First-principles data

At the HSE06 ΔSCF on r²SCAN geometries level, Sn on Hf's site next to interstitial Cu in monoclinic HfO2 [P21/c] (charge +1, atom: O with 1 Cu at 1.99 Å, 3 Hf at 2.20 to 2.40 Å and 1 Sn at 2.21 Å, 2.0 Å from the defect) (remark: such values missed their lab check) shows an O 1s core-level shift relative to the same site in the perfect crystal of 0.59 eV and an O 1s XPS chemical shift vs. the mean of all oxygen sites in the defect-free crystal of 0.85 eV.
According to r²SCAN+rVV10, a Cl atom (bonded to 2 Zn of the surface) of reacted TaCl5 (split into Cl4Ta (on O and Zn) and Cl (on Zn)) on hydroxylated wurtzite ZnO(0001) surface with 5.6 OH per nm² in bridge sites (surface coverage 0.92 nm⁻²) (remark: the slab has an unscreened polarization field; other products may be lower) has a shortest Cl–Zn bond length to the surface of 2.39 Å, a length of the longest bond from chlorine to surface zinc of 2.61 Å and a z coordinate relative to the highest non-hydrogen atom of the slab without adsorbate of 0.6 Å.
At the DFT (r2SCAN) level, an O vacancy near the interface of nitrided SiO2 on the polar faces of 4H-SiC (0.4 Å into the amorphous SiO2 from interface 1, the Si face, (0001), of 4H-SiC against nitrided SiO2, total charge +1, reaction: Si-H-Si → Si-Si + H on a nearby anion) (remark: one path at one site in one model; only H's modes are counted; not checked against measurements) shows a forward-barrier shift from zero-point motion with hydrogen of -0.078 eV, a change in forward barrier height due to zero-point energy, deuterated of -0.056 eV, a zero-point contribution to the barrier of the back reaction with hydrogen of -0.183 eV, a zero-point vibrational energy correction to the reverse activation barrier, deuterium isotope of -0.129 eV, a zero-point energy of the products minus that of the reactants, with hydrogen of 0.104 eV and a ZPE correction to ΔE_rxn with D in place of H of 0.074 eV.
At the PBEsol ΔSCF on r²SCAN+rVV10 geometries level, a surface Pd atom (bonded to 9 Pd, and to Mg of the adsorbate; level with the adsorbate-free surface's top heavy atom; one of 3 alike) beside reacted MgCp2 (split into C5H5Mg (on Pd) and C5H5 (on Pd)) on clean Pd(111) (surface coverage 0.95 nm⁻²) (remark: its lab check passed, but had no case like this; other products may be lower) shows a Pd 3d5/2 core-level binding energy (CLBE, Fermi-level reference, aligned to one measured peak) of 335.07 eV and a Pd 3d5/2 relative binding energy (substrate line set to zero) of -0.01 eV.
At the harmonic transition-state theory on rev-vdW-DF2 level, the SiH2I2* → SiH2I* + I* step on Ni-terminated δ-Ni2Si (100) (indexed with b < a < c) bearing a precoverage of 22.9 Ni per square nanometre (simulation cell of 1.05 nm² in the surface plane) (remark: this method missed its lab check on clean surfaces' barriers; the saddle is mainly another motion than the bond's breaking; further bonds break past the saddle) shows a log10 of the reaction probability per gas-surface collision at 300 °C of 0.0.
At the hybrid DFT (HSE06) level, Al on Zr's site next to Y on Zr's site in HfZrO4 [Pc] (an ordered alloy, in its lowest form at each charge) (remark: the pair may not be bound; not checked against measurements) shows a change in defect formation energy at -1.5% volumetric strain under hydrostatic deformation, charge state -2, Fermi level at the VBM of 90 meV, a change in defect formation energy at +1.5% volumetric strain under hydrostatic deformation, charge state -2, Fermi level at the VBM of -91 meV, a formation energy at -2% (001) biaxial strain relative to the unstrained crystal, charge state -2, Fermi level at the valence band maximum of 100 meV, a formation energy at +2% (001) biaxial strain relative to the unstrained crystal, charge state -2, Fermi level at the valence band maximum of -180 meV, a ΔE^f (q = -2, EF = Ev, σ ∥ [100], ε = -1%) of 4 meV and a ΔE^f (q = -2, EF = Ev, σ ∥ [100], ε = +1%) of -17 meV.
At the transition-state theory with Eckart tunneling on ωB97M-V//ωB97X-D3(BJ) level, the gas-phase reaction Al(CH3)3 + HOSiH2OSiH2OH → Al(OSiH2OSiH2OH)(CH3)2 + CH4 (path: direct proton transfer from the second OH; second reactant: a molecular model of a pair of neighbouring silanols; surface modeled: silica) (remark: not checked against measurements; overstated, as the saddle lies below the reactants) shows a log10 of the per-collision reaction probability at 100 °C in the high-pressure limit of -2.6, a log10 of the per-collision reaction probability at 200 °C in the high-pressure limit of -3.4, a log10 of the per-collision reaction probability at 300 °C in the high-pressure limit of -3.9 and a log10 of the per-collision reaction probability at 400 °C in the high-pressure limit of -4.2.
At the HSE06 on r²SCAN geometries level, an In atom (bonded to 7 O; to 6 O without the defect; 2.87 Å from the defect) at interstitial H (charge -1; as a hydroxyl; nearest metals In at 2.5 Å, In at 2.7 Å, In at 2.9 Å, In at 2.9 Å and In at 3.1 Å) in amorphous In2O3 (remark: such values missed their lab check, which had only other elements; a learned potential made the glass; the structure isn't a minimum in HSE06; it may ionize in a larger cell; metals trap two of the electrons, and in HSE06 such forms are almost never as stable as charge +1) shows an indium-115 quadrupolar coupling C_Q of -203 MHz.